Calculated properties

hybrid DFT (HSE06) gives B in place of Si at the interface of WSi2(110) on Si(111) (1.95×10¹⁴ per cm²) (remark: the contact is strongly strained; the reference site may not be converged; a lone dopant may differ; an idealized interface; the same calculation in r2SCAN failed its lab check) an E<sub>seg</sub> (from bulk Si) of -1.59 eV, an impurity segregation energy (interface minus bulk WSi<sub>2</sub>) of -1.62 eV and a partition energy in WSi<sub>2</sub> relative to Si of 0.03 eV. DFT (r2SCAN) gives Sb substituting for Si at the type-B CoSi<sub>2</sub>(111)/Si(111) interface (0.65×10¹⁴ atoms/cm²) (remark: the contact is strongly strained; an idealized interface; this method failed its lab check) an E<sub>seg</sub> (from bulk Si) of -0.67 eV and an impurity segregation energy (interface minus bulk CoSi<sub>2</sub>) of -1.12 eV. DFT (r2SCAN) predicts that interstitial Na at the SiO<sub>2</sub>/Si(001) interface, rough model (1.69×10¹⁴ atoms/cm²) (remark: an idealized interface; this method failed its lab check) has an E<sub>seg</sub> (from bulk Si) of -2.42 eV. hybrid DFT (HSE06) predicts that C→N substitution at the TiC(111)∥4H-SiC(0001) interface (3.05×10¹⁴ atoms/cm²) (remark: the reference site may not be converged; a lone dopant may differ; an idealized interface; the same calculation in r2SCAN failed its lab check on Si and Ge) has a dopant segregation energy, 4H-SiC bulk to interface of -2.22 eV, an impurity segregation energy (interface minus bulk TiC) of 0.25 eV and a partition energy, bulk TiC minus bulk 4H-SiC of -2.48 eV.